{"formula": "a-InGaZnO4 (cooling rate 270 K/ps)", "case": "O atom (bonded to 1 In and 2 Ga; 3.99 Å from the defect) at interstitial H (charge +1; as a hydroxyl; nearest metals Zn at 2.3 Å, Zn at 2.4 Å, Ga at 2.5 Å, Ga at 2.8 Å and In at 3.2 Å)", "xc": "r²SCAN", "remark": "such values missed their lab check; a learned potential made the glass", "quadrupole coupling C_Q of ¹⁷O [MHz]": -2.93, "field-gradient asymmetry η": 0.45}